## isolated Mo adatom on Ru(0001) whose top layer contains Zn at a fraction of 1/4
transition-state theory on PBEsol results
remark: not checked against measurements; the added element's arrangement is assumed
rate per path of hopping in the easiest direction (25 °C): 3.5e-16 s⁻¹
rate per path of hopping in the easiest direction (100 °C): 1.5e-10 s⁻¹
rate per path of hopping in the easiest direction (250 °C): 0.00038 s⁻¹
rate per path of hopping in the easiest direction (400 °C): 1.4 s⁻¹

## Pt/Cu(111) (single adatom)
transition-state theory on r2SCAN+rVV10 results
remark: this method missed its lab check on barriers; only a scale, as the barrier is under 3 kT
rate per path of hopping in the easiest direction (25 °C): 2.6e+11 s⁻¹
rate per path of hopping in the easiest direction (100 °C): 3.9e+11 s⁻¹
rate per path of hopping in the easiest direction (250 °C): 6.1e+11 s⁻¹
rate per path of hopping in the easiest direction (400 °C): 7.9e+11 s⁻¹

## isolated Ir atom on W(110) with a (2×1) O superstructure (1/2 ML, triply coordinated hollow sites)
transition-state theory on RPBE with r2SCAN+rVV10's prefactor results
remark: the same calculation in r2SCAN+rVV10 missed its lab check on barriers
rate per path of hopping in the easiest direction (25 °C): 9.1e-08 s⁻¹
rate per path of hopping in the easiest direction (100 °C): 0.00069 s⁻¹
rate per path of hopping in the easiest direction (250 °C): 18 s⁻¹
rate per path of hopping in the easiest direction (400 °C): 5200 s⁻¹

## a single Rh adatom on Mo(110)
transition-state theory on r2SCAN+rVV10 results
remark: this method missed its lab check on barriers
rate per path of hopping in the easiest direction (25 °C): 13 s⁻¹
rate per path of hopping in the easiest direction (100 °C): 2300 s⁻¹
rate per path of hopping in the easiest direction (250 °C): 800000 s⁻¹
rate per path of hopping in the easiest direction (400 °C): 2.1e+07 s⁻¹